First-principles data

With PBEsol on HSE06 geometries, we obtain for a Sc atom occupying a Mg lattice site complexed with a Ti atom occupying a Mg lattice site (Sc_Mg–Ti_Mg) in periclase (magnesium monoxide) (q = +1, S = 1, near-C2v point group) a net spin on all the Mg atoms of 0.07 electrons, a net spin on all the O atoms of 0.31 electrons, a net spin on all the Sc atoms of 0.21 electrons and a net spin on all the Ti atoms of 1.41 electrons.